First-principles data

## interstitial H in amorphous In2O3, 180-atom sample no. 6
DD-PBE0 results
remark: a learned potential made the glass; the activation energy is too high, to judge by measurements
long-range migration enthalpy E$_{m}$ from the ground-state site, q = +1: 1.42 eV

## interstitial H in amorphous In-Zn oxide (In:Zn = 2:1), 168-atom sample no. 6
DFT-r2SCAN results
remark: a learned potential made the glass; the activation energy is too high, to judge by measurements
long-range migration enthalpy E$_{m}$ from the ground-state site, q = +1: 1.12 eV

## O-vacancy defect in an a-In-Ga-O film composition of In:Ga = 1:2 (atomic), number of atoms: 180, sample index: 2
DFT-r2SCAN results
remark: a learned potential made the glass; not checked against measurements; corrected for the glass's own relaxation
long-range migration enthalpy E$_{m}$ from the ground-state site, q = +2: 1.39 eV

## interstitial hydrogen in amorphous indium gallium zinc oxide (In:Ga:Zn = 1:4:1), number of atoms: 174, sample index: 7
DFT-r2SCAN results
remark: a learned potential made the glass; the activation energy is too high, to judge by measurements
long-range migration enthalpy E$_{m}$ from the ground-state site, q = +1: 1.24 eV

## interstitial H in amorphous In-Ga-Zn oxide (In:Ga:Zn = 3:1:2), 168-atom sample no. 6
HSE06 (relaxed in HSE06) results
remark: a learned potential made the glass; the activation energy is too high, to judge by measurements; the highest saddle's energy is only estimated; corrected for the glass's own relaxation
long-range migration enthalpy E$_{m}$ from the ground-state site, q = +1: 1.15 eV

## O-vacancy defect in an a-Ga-Zn-O film composition of Ga:Zn = 1:2 (atomic), number of atoms: 156, sample index: 4
DFT-HSE06 results
remark: a learned potential made the glass; not checked against measurements
long-range migration enthalpy E$_{m}$ from the ground-state site, q = +2: 1.88 eV

## vacant O site in amorphous In–Ga–Zn oxide (In:Ga:Zn = 2:1:2), number of atoms: 161, sample index: 6
HSE06 (relaxed in HSE06) results
remark: a learned potential made the glass; not checked against measurements; the highest saddle's energy is only estimated; corrected for the glass's own relaxation
long-range migration enthalpy E$_{m}$ from the ground-state site, q = +2: 1.65 eV

## vacant O site in amorphous In–Ga–Zn oxide (In:Ga:Zn = 1:3:6), number of atoms: 154, sample index: 2
DD-PBE0 results
remark: a learned potential made the glass; not checked against measurements; corrected for the glass's own relaxation
long-range migration enthalpy E$_{m}$ from the ground-state site, q = +2: 2.01 eV

## O-vacancy defect in an a-In-Ga-O film composition of In:Ga = 2:1 (atomic), number of atoms: 180, sample index: 8
DD-PBE0 results
remark: a learned potential made the glass; not checked against measurements; the highest saddle's energy is only estimated
long-range migration enthalpy E$_{m}$ from the ground-state site, q = +2: 1.29 eV

## V_O in low-density a-InGaZnO$_{4}$ (5.24 g/cm³), number of atoms: 168, sample index: 5
DFT-r2SCAN results
remark: a learned potential made the glass; not checked against measurements; corrected for the glass's own relaxation
long-range migration enthalpy E$_{m}$ from the ground-state site, q = +2: 2.04 eV

## interstitial hydrogen in amorphous indium gallium zinc oxide (In:Ga:Zn = 2:3:1), number of atoms: 174, sample index: 4
HSE06 (relaxed in HSE06) results
remark: a learned potential made the glass; the activation energy is too high, to judge by measurements
long-range migration enthalpy E$_{m}$ from the ground-state site, q = +1: 1.35 eV

## interstitial hydrogen in amorphous indium gallium zinc oxide (In:Ga:Zn = 1:1:2), sample mean
HSE06 (relaxed in HSE06) results
remark: a learned potential made the glass; the activation energy is too high, to judge by measurements
long-range migration enthalpy E$_{m}$ from the ground-state site, q = +1: 1.27 eV

## interstitial H in amorphous In-Ga-Zn oxide (In:Ga:Zn = 2:2:1), 168-atom sample no. 3
HISS results
remark: a learned potential made the glass; the activation energy is too high, to judge by measurements
long-range migration enthalpy E$_{m}$ from the ground-state site, q = +1: 1.50 eV

## interstitial hydrogen in amorphous indium gallium zinc oxide (In:Ga:Zn = 2:1:1), number of atoms: 171, sample index: 6
HISS results
remark: a learned potential made the glass; the activation energy is too high, to judge by measurements
long-range migration enthalpy E$_{m}$ from the ground-state site, q = +1: 1.38 eV

## vacant O site in amorphous In–Ga–Zn oxide (In:Ga:Zn = 5:1:3), number of atoms: 168, sample index: 2
DFT-r2SCAN results
remark: a learned potential made the glass; not checked against measurements; corrected for the glass's own relaxation
long-range migration enthalpy E$_{m}$ from the ground-state site, q = +2: 1.18 eV

## a-Ga-Zn-O (Ga:Zn = 1:1) containing an H_i defect, number of atoms: 162, sample index: 5
DFT-HSE06 results
remark: a learned potential made the glass; the activation energy is too high, to judge by measurements
long-range migration enthalpy E$_{m}$ from the ground-state site, q = +1: 1.20 eV

## vacant O site in amorphous In–Ga–Zn oxide (In:Ga:Zn = 3:1:1), number of atoms: 168, sample index: 1
DFT-r2SCAN results
remark: a learned potential made the glass; not checked against measurements
long-range migration enthalpy E$_{m}$ from the ground-state site, q = +2: 1.37 eV

## interstitial hydrogen in amorphous indium gallium zinc oxide (In:Ga:Zn = 2:1:3), sample mean
DFT-HSE06 results
remark: a learned potential made the glass; the activation energy is too high, to judge by measurements
long-range migration enthalpy E$_{m}$ from the ground-state site, q = +1: 1.37 eV

## O-vacancy defect in an a-In-Zn-O film composition of In:Zn = 1:2 (atomic), number of atoms: 156, sample index: 5
DD-PBE0 results
remark: a learned potential made the glass; not checked against measurements; the highest saddle's energy is only estimated
long-range migration enthalpy E$_{m}$ from the ground-state site, q = +2: 1.12 eV

## a-In-Ga-O (In:Ga = 3:1) containing an H_i defect, number of atoms: 180, sample index: 7
DFT-r2SCAN results
remark: a learned potential made the glass; the activation energy is too high, to judge by measurements
long-range migration enthalpy E$_{m}$ from the ground-state site, q = +1: 1.27 eV

## a-In-Ga-O (In:Ga = 1:5) containing an H_i defect, number of atoms: 180, sample index: 6
DFT-r2SCAN results
remark: a learned potential made the glass; the activation energy is too high, to judge by measurements
long-range migration enthalpy E$_{m}$ from the ground-state site, q = +1: 1.63 eV

## O-vacancy defect in an a-In-Zn-O film composition of In:Zn = 1:5 (atomic), number of atoms: 150, sample index: 3
DFT-r2SCAN results
remark: a learned potential made the glass; not checked against measurements; corrected for the glass's own relaxation; a lower path may be missing
long-range migration enthalpy E$_{m}$ from the ground-state site, q = +2: 1.21 eV

## vacant O site in amorphous In–Ga–Zn oxide (In:Ga:Zn = 4:2:3), number of atoms: 168, sample index: 6
HSE06 (relaxed in HSE06) results
remark: a learned potential made the glass; not checked against measurements; corrected for the glass's own relaxation
long-range migration enthalpy E$_{m}$ from the ground-state site, q = +2: 1.25 eV

## a-In-Zn-O (In:Zn = 1:1) containing an H_i defect, number of atoms: 162, sample index: 5
DD-PBE0 results
remark: a learned potential made the glass; the activation energy is too high, to judge by measurements
long-range migration enthalpy E$_{m}$ from the ground-state site, q = +1: 1.38 eV

## vacant O site in amorphous In–Ga–Zn oxide (In:Ga:Zn = 1:1:4), number of atoms: 156, sample index: 5
DFT-r2SCAN results
remark: a learned potential made the glass; not checked against measurements; corrected for the glass's own relaxation
long-range migration enthalpy E$_{m}$ from the ground-state site, q = +2: 1.27 eV

## O-vacancy defect in an a-Ga-Zn-O film composition of Ga:Zn = 2:1 (atomic), number of atoms: 168, sample index: 1
DFT-HSE06 results
remark: a learned potential made the glass; not checked against measurements
long-range migration enthalpy E$_{m}$ from the ground-state site, q = +2: 2.06 eV

## interstitial hydrogen in amorphous indium tin zinc oxide (In:Sn:Zn = 3:1:2), number of atoms: 145, sample index: 1
HSE06 (relaxed in HSE06) results
remark: a learned potential made the glass; the activation energy is too high, to judge by measurements
long-range migration enthalpy E$_{m}$ from the ground-state site, q = +1: 1.25 eV

## interstitial hydrogen in amorphous indium gallium zinc oxide (In:Ga:Zn = 3:2:1), number of atoms: 174, sample index: 4
DFT-r2SCAN results
remark: a learned potential made the glass; the activation energy is too high, to judge by measurements
long-range migration enthalpy E$_{m}$ from the ground-state site, q = +1: 1.19 eV

## O-site vacancy in the amorphous phase of Ga$_{2}$O$_{3}$, number of atoms: 180, sample index: 8
HSE06 (relaxed in HSE06) results
remark: a learned potential made the glass; not checked against measurements
long-range migration enthalpy E$_{m}$ from the ground-state site, q = +2: 1.36 eV

## interstitial hydrogen in amorphous indium gallium zinc oxide (In:Ga:Zn = 5:1:6), number of atoms: 162, sample index: 4
HISS results
remark: a learned potential made the glass; the activation energy is too high, to judge by measurements
long-range migration enthalpy E$_{m}$ from the ground-state site, q = +1: 1.16 eV

## a-In-Ga-O (In:Ga = 1:1) containing an H_i defect, number of atoms: 180, sample index: 1
HSE06 (relaxed in HSE06) results
remark: a learned potential made the glass; the activation energy is too high, to judge by measurements; the highest saddle's energy is only estimated
long-range migration enthalpy E$_{m}$ from the ground-state site, q = +1: 1.46 eV

## O-vacancy defect in an a-Ga-Zn-O film composition of Ga:Zn = 1:5 (atomic), number of atoms: 150, sample index: 6
DD-PBE0 results
remark: a learned potential made the glass; not checked against measurements; corrected for the glass's own relaxation
long-range migration enthalpy E$_{m}$ from the ground-state site, q = +2: 1.31 eV